crystal & symmetry & system & functional & remark & result \\
\hline
MgO & Fm-3m & O-site vacancy ($\mathrm{V_{O}}$), lowest-energy configuration for each charge state & DD-r2SCAN & not checked against measurements & E(+1/+2) - E$_{VBM}$ 3.56 eV; pressure coefficient of the (+2/+1) transition level relative to the valence band maximum -22 meV/GPa; pressure coefficient of the (+2/+1) transition level relative to the conduction band, as depth below the CBM 86 meV/GPa \\
monoclinic HfO$_{2}$ & - & substitutional Ni on the Hf site ($\mathrm{Ni_{Hf}}$), lowest-energy configuration for each charge state & HSE06 & the spin is unsure; the supercell may bias an open shell's anisotropy; not checked against measurements & ε(0/-1) − E$_{VBM}$ at ΔV/V = -1.5% (hydrostatic) 0.994 eV; ε(0/-1) − E$_{VBM}$ at ΔV/V = +1.5% (hydrostatic) 1.017 eV; defect level E(0/-1) − E$_{v}$, (001) biaxial strain of -2% 1.072 eV; defect level E(0/-1) − E$_{v}$, (001) biaxial strain of +2% 0.954 eV; defect level E(0/-1) − E$_{v}$, uniaxially stressed along [100] to -1% strain 1.015 eV; defect level E(0/-1) − E$_{v}$, uniaxially stressed along [100] to +1% strain 0.982 eV \\
adatom-bearing Co(0001) & - & reaction Co(CO)* → Co(CO)(g) at the added Co atom (originally bonded to 3 Co), A = 1.31 nm² per surface cell & rev-vdW-DF2//r2SCAN+rVV10 & not checked against measurements; a state may be metastable & etch product desorption energy 3.34 eV \\
CH$_{2}$NH$_{2}$* dissociation to CHNH$_{2}$* + H* at the (111) surface of iridium & - & - & harmonic transition-state theory on r2SCAN+rVV10//rev-vdW-DF2 & the same calculation in rev-vdW-DF2 missed its lab check on barriers & log10(k$_{f}$/s⁻¹) at 200 °C 9.3; log10(k$_{f}$/s⁻¹) at 300 °C 9.9; log10(k$_{f}$/s⁻¹) at 400 °C 10.3; log10 of the reverse rate coefficient in s⁻¹ per surface site at 300 °C, for unit coverages of the reacting species 7.1 \\
beta-Si$_{3}$N$_{4}$ & - & substitutional Sb on the N site ($\mathrm{Sb_{N}}$), lowest-energy configuration for each charge state & r2SCAN & not checked against measurements & defect relaxation volume for q = 0 15.9 Å^3; strain derivative of the formation energy in charge state 0 under tensile biaxial strain in the (001) plane -388 meV/%; strain derivative of the defect formation energy for uniaxial stress along [100] (tensile strain positive), charge state 0, minimum over defect orientations -296 meV/%; strain derivative of the defect formation energy for uniaxial stress along [100] (tensile strain positive), charge state 0, maximum over defect orientations 107 meV/% \\
gas-phase ion-pair formation e⁻ + acnac → CH3CCHC(O)CH3⁻ + NMe⁺ (rearranged) + e⁻ & - & parent molecule: the neutral radical of the 4-methylamino-3-penten-2-onato ligand & CCSD(T)//ωB97X-D3(BJ) & not checked against measurements & thermochemical onset at 0 K 10.17 eV \\
reaction 7/2 [AlH(CH3)2]2(g) + 1/3 [CuCl]3(g) → CuAl2(s) + 4 Al(CH3)3(g) + Al(CH3)2Cl(g) + 7/2 H2(g) & - & - & ωB97M(2) with measured sublimation enthalpies and rev-vdW-DF2's formation energy of the solid & the same calculation in ωB97M-V missed its lab check & heat of reaction at 298 K (ΔH) 0.65 eV \\
an adlayer of NH2 on Ru(0001) & - & 1.02 nm² cell & rev-vdW-DF2 & lies above a mixture of thinner and denser layers in rev-vdW-DF2 & average formation energy per adsorbate with respect to NH$_{3}$ and H$_{2}$ gases, 5.9 adsorbates/nm² -0.64 eV \\
amorphous InGaZnO4 of low density (5.24 g/cm³) & - & O atom (neighbours Ga at 1.86 Å (which has 4 O), Ga at 1.90 Å (4 O), Zn at 2.03 Å (4 O), Zn at 2.27 Å (4 O)), defect-free, quenched sample 7 & HSE06 ΔSCF on r2SCAN geometries & not checked against measurements; a learned potential made the glass & XPS chemical shift ΔE$_{b}$ of the O 1s level relative to its mean in the defect-free film 0.61 eV \\
V_O in a-Ga$_{2}$O$_{3}$ & - & mean across sites & HSE06 (relaxed in HSE06) & a learned potential made the glass; not checked against measurements; the RPA puts such levels lower in energy & E$_{CBM}$ - E(0/+2) 0.61 eV; E$_{c}$ − E(+2/0), both charge states taken after any downhill hop 0.40 eV; depth of the +2/0 charge-transition level below the conduction-band minimum, same site for both charge states 0.78 eV \\
the reaction SiCl3I* → SiCl3* + I* on Si-terminated NiSi2(111) & - & - & optB88-vdW//rev-vdW-DF2 & not checked against measurements & reaction energy with each species adsorbed separately -1.22 eV \\
baddeleyite (ZrO$_{2}$) & - & substitutional Co on the Zr site ($\mathrm{Co_{Zr}}$), N↑ − N↓ equivalent to 4 μB at q = +1 and 5 μB at q = 0 & HISS & the same atoms are lower as another defect; the spin is unsure; the host itself traps this carrier about as well; this method missed its lab check & E(0/+1) - E$_{VBM}$ 0.94 eV; E$_{CBM}$ - E(0/+1) 5.20 eV \\
(110) surface of molybdenum with a 2×1 superstructure of oxygen in threefold hollows at half-monolayer coverage & - & C atom (bonded to O and Ru) of intact adsorbed tricarbonyl(2,3-dimethylbutadiene)ruthenium, adsorption density 0.89 nm⁻² & r2SCAN+rVV10 & at best metastable, as a reacted form is lower & interatomic distance between bonded C and O atoms 1.14 angstrom; interatomic distance between bonded C and Ru atoms 1.86 angstrom; height z (z = 0 at the top heavy atom of the adsorbate-free surface) 2.3 angstrom \\
host-network oxygen near the interface of a-In$_{2}$O$_{3}$ covered by a-HfO$_{2}$ & - & 3.2 Å into the amorphous HfO2 from interface 1, total charge +1, reaction: O-H → H on another O, sought towards the channel's middle & r2SCAN + transition-state theory with a kT/h prefactor & one path at one site in one model; not checked against measurements & log10 k$_{f}$ (k$_{f}$ in s⁻¹, ZPE-corrected) at 125 °C 9.0; log10 k$_{f}$ (k$_{f}$ in s⁻¹, ZPE-corrected) at 400 °C 10.9; log10 of the ZPE-corrected reverse rate constant in s⁻¹ at 125 °C 3.4; log10 of the ZPE-corrected reverse rate constant in s⁻¹ at 400 °C 7.5 \\
amorphous In-Ga-Zn oxide (In:Ga:Zn = 3:1:1) & - & In atom (bonded to 5 O at 2.06 to 2.17 Å), defect-free, quenched sample 4 & LAK on r2SCAN geometries & such values missed their lab check, which had only other elements; a learned potential made the glass & ¹¹⁵In C_Q 131 MHz \\
non-crystalline SiO$_{2}$ with 4.1 surface OH groups per square nanometer & - & reaction O-[C5H15N2Si]* + Hf(NMe2)4 → O-Hf(NMe2)3* + [C5H15N2Si]NMe2 (Hf(NMe2)4 = tetrakis(dimethylamido)hafnium) at a full inhibitor layer of tris(dimethylamino)(methyl)silane (bound by SiMe(NMe2)3 + H* → SiC5H15N2* + C2H7N; 1.4 per nm²), 1.45 nm² supercell, gas pressure 10 Pa & transition-state theory on HSE06-D3(BJ)//r2SCAN+rVV10 & not checked against measurements; from a constrained structure, not a true saddle; one patch of a glass that a learned potential made; the separated products may be too high; the slab has a lower form; the true top may be higher; with estimated vibrations & log10 of net reaction events per site per second at 150 °C, disregarding competing reactions -15.5; log10 of net reaction events per site per second at 250 °C, disregarding competing reactions -13.6; log10 of net reaction events per site per second at 350 °C, disregarding competing reactions -12.3 \\
V & Im-3m & bound vacancy–oxygen pair, oxygen uptake from H$_{2}$O with H$_{2}$ evolution, at a site bordered by 5 V, counting the cost of creating the vacancy & RPBE on rescaled r2SCAN geometries & not checked against measurements; run without spin, though r2SCAN would give the crystal moments & solution energy without ZPE correction 0.44 eV; solution energy including r2SCAN zero-point energy 0.24 eV \\
gas-phase reaction GeCl3(NHiPr) → GeCl3(NH2) + propene & - & - & PBE0-D3(BJ) & not checked against measurements & single-step enthalpy barrier at 298 K 274.0 kJ mol⁻¹; one-step entropy change on activation at 298 K and 1 bar 4 J/(mol K) \\
gas-phase reaction ZnH(vinyl) → ZnH + vinyl & - & - & PBE0-D3(BJ) & - & r(Zn-C), leaving ligand, reactant geometry 1.914 angstrom; total WMBO to the leaving ligand 0.48; relaxed force constant of the bond that breaks 244 N/m; QTAIM charge of the leaving ligand in the reactant -0.43 e; ΔE$_{elec}$ for dissociation into unrelaxed fragments 365 kJ mol⁻¹ \\
Si-doped rocksalt Al$_{0.75}$Sc$_{0.25}$N with Si on 18.8% of cation sites and charge-compensating cation vacancies on 6.25% & - & fully relaxed, single Al$_{24}$Sc$_{12}$Si$_{9}$N$_{48}$ SQS & r2SCAN+rVV10 & not checked against measurements & lattice parameter a 4.160 angstrom \\
amorphous SiCN:H with a hydrogen content of 39 at.% (simulation cell Si$_{36}$N$_{22}$C$_{28}$H$_{54}$) & - & one CH4 molecule, in the limiting constriction of one cell, whose centre lies 1.97 Å from the nearest atom of the undistorted network, shortest contact 1.91 Å for H···H & rev-vdW-DF2 on r2SCAN+rVV10 geometries & not checked against measurements; the glass is a bond-switching model; one of the path's saddles is unconfirmed, so the barrier may be too low & permeation barrier (highest point on the lowest-barrier path through the glass, relative to the free gas) 0.76 eV; diffusion barrier (highest point on the lowest-barrier path through the glass, relative to the lowest-energy site) 0.91 eV \\
AlN(10-10), with one NH2 on each top Al and one H on each top N & - & band of the antisymmetric N-H stretch of weakly hydrogen-bonded NH2 bonded to Al (3 modes per cell) at the reacting site before the step N-H* + Hf(NEtMe)4 → N-Hf(NEtMe)3* + HNEtMe, 0.9 nm² cell & PBEsol & - & intensity-weighted mean harmonic frequency 3467 cm⁻¹ \\
single N dopant replacing a host atom 2.2 Å under the Rh(111) surface & - & off-site relaxation of N & RPBE on rescaled rev-vdW-DF2 geometries & the same calculation in rev-vdW-DF2 missed its lab check on pure metals & E$_{form}$(N_Rh) with respect to NH$_{3}$(g) − 3/2 H$_{2}$(g) and solid Rh 3.20 eV; energy of segregation from the corresponding site 4.3 Å deep to this site (negative if favorable) -0.68 eV \\
cyclo[CCHCHCHCH] adsorbed on N-terminated ε-TaN(10-11) & - & - & rev-vdW-DF2 & this method missed its lab check & energy of formation from CH$_{4}$(g) and H$_{2}$(g) 3.84 eV \\